DFT results

vdW-DF3-opt1 gives a (110) film of Sc2PdCu2 (about 12 Å thick (on the ordered crystal's own axes)) a DOS within ~0.2 eV of E<sub>F</sub> of 0.605 states/eV per atom.

DFT-r2SCAN gives the (11-20) surface plane of Ga<sub>4</sub>HgSb<sub>4</sub>Te [R3m] (slab thickness = 6.5 Å) an ionization potential of 4.9 eV.

r2SCAN+rVV10 gives a Pt<sub>Au</sub> center (site 1 of 3) in Au<sub>3</sub>O<sub>6</sub>Sc [P-1] (1-in-9 replacement) a substitution energy of -0.5 eV.

rMS-RPBEl gives a Pb<sub>Mo</sub> center in C<sub>2</sub>MoTi [R-3m] (1-in-7 replacement) (remark: doubtful: it includes the strain energy of another functional's geometry) a substitution energy of 6.8 eV.

r2SCAN+SOC predicts that the (10-10) surface plane of AsRhTi [P-62m] (slab thickness = 22.3 Å) (remark: doubtful: it includes the strain energy of another functional's geometry) has a specific surface energy of 2.0 J m⁻².

DFT-r2SCAN predicts that Ba2SeTe [Pmmn] has a ΔE<sub>f</sub> of -2.2 eV/atom.

DFT-r2SCAN predicts that CoNbSi [P4/nmm] has a ΔE<sub>f</sub> of -0.7 eV/atom.

PET-OMat-S+D3(BJ) (machine-learned potential) gives AsBiGa<sub>4</sub>P<sub>2</sub> [P-42m] a V/N of 24 Å³/atom.

rev-vdW-DF2 predicts that Au<sub>2</sub>O<sub>5</sub>Ru [I4mm] has a V/N of 14 Å³/atom.

HSE03 predicts that CaIrO<sub>3</sub> [Cmcm] has a DOS within ~0.4 eV of E<sub>F</sub> of 0.309 states/eV per atom.

PBEsol+DMFT gives Sr3ZrFe2O9 [P-3m1] a max. long-lived d moment (PM state) of 3.794 Bohr magnetons and a largest unscreened (instantaneous) d-shell local moment of 3.950 Bohr magnetons.

evGW0@PBEsol gives ordered OsSi<sub>0.25</sub>Ge<sub>0.75</sub> [R3] a lowest photon energy hν with α ≥ 10 μm⁻¹ of 1.270 eV, a R(589 nm) of 49.15 %, a real refractive index (589 nm) of 5.023, an extinction coefficient at 589 nm of 1.799, a real refractive index (193 nm) of 3.274 and an extinction coefficient at 193 nm of 2.399.

DFT (LDA) gives a Mn<sub>Co</sub> center (next to 3 Ga and 6 Zr) in Co<sub>2</sub>Ga<sub>4</sub>Zr<sub>3</sub> [P-6] (1-in-6 replacement) (remark: doubtful: it includes the strain energy of another functional's geometry) a substitution energy of 0.8 eV.

DFT-r2SCAN gives AlMoO<sub>8</sub>Sr<sub>4</sub> [Cmmm] a unit-cell edge length a of 5.405 Å, a lattice constant b of 12.65 Å and a c-axis lattice parameter of 5.459 Å.

rMS-RPBEl gives Co<sub>2</sub>FeS<sub>4</sub> [I4<sub>1</sub>/amd] a DOS within ~0.4 eV of E<sub>F</sub> of 0.735 states/eV per atom.

DFT-HSE06 predicts that a Mn<sub>Mg</sub><sup>×</sup> center (next to 12 Mg) in BiMg<sub>14</sub>Mn [P-6m2] (supercell size: 32 atoms, reference: pure elements) (remark: doubtful: it includes the strain energy of another functional's geometry) has a formation energy of 0.2 eV.

MEAM (force field) predicts that Co<sub>3</sub>Fe<sub>6</sub>MnNi<sub>6</sub> [I4mm] has a Voigt–Reuss–Hill shear modulus of 64.72 GPa, a Young's modulus (Voigt–Reuss–Hill average) of 173.9 GPa, a maximum zone-centre phonon frequency ω<sub>max</sub> of the modelled cell of 301.5 cm^-1, a mixing energy relative to Mn<sub>2</sub>Fe<sub>3</sub>Ni<sub>3</sub> and Co<sub>2</sub>Fe<sub>3</sub>Ni<sub>3</sub> in the P4mm structure of 1.544 meV per atom, a Poisson's ratio (Hill) of 0.344 and an aggregate compressional wave velocity V<sub>P</sub> of 5.708 km s⁻¹.

DFT-PBEsol predicts that Ni substituting for Fe (site 2 of 2) in RbKFe2Se4 [C2] (1 in 8) has a net spin magnetic moment per cell of 2 Bohr magnetons and a highest spin moment of any atom of 2.710 Bohr magnetons.

HSE12s gives the (1 1 0) surface plane of As<sub>4</sub>BiLa<sub>5</sub> [I4/mmm] (slab thickness = 6.2 Å) a theoretical band-gap energy of 0.2 eV.

DFT (LDA) gives ordered Zr<sub>0.25</sub>Ti<sub>1.75</sub>C [Pm] a DOS within ~0.4 eV of E<sub>F</sub> of 0.650 states/eV per atom.

r2SCAN+D3(BJ) gives the (1 1 0) surface plane of NbPd<sub>2</sub>Zr<sub>3</sub> [P4/mmm] (slab thickness = 9.5 Å) a specific surface energy of 2.1 J m⁻².

DFT (LDA) gives a thin (100)-oriented layer of Al<sub>2</sub>Ga<sub>2</sub>Mn<sub>3</sub> (around 8 Å in thickness, indices relative to the ordered structure's axes) a DOS within ~0.2 eV of E<sub>F</sub> of 0.674 states/eV per atom, a spin polarization around the Fermi energy of -20.96 % and a highest spin moment of any atom of 3.357 Bohr magnetons.

DFT-PBEsol predicts that a Pt<sub>Ir</sub><sup>×</sup> center in Al<sub>5</sub>Co<sub>2</sub>Ir<sub>2</sub>Pt [C2/m] (30 atoms per supercell) (remark: doubtful: it relaxed to a cell whose proportions differ from the given one's by over 8%) has a DOS within ~0.4 eV of E<sub>F</sub> of 0.371 states/eV per atom.

DFT (LDA) gives a Zr<sub>Nb</sub> center (site 1 of 2) in IrNb [Pmma] (1-in-12 replacement) a DOS within ~0.4 eV of E<sub>F</sub> of 0.877 states/eV per atom.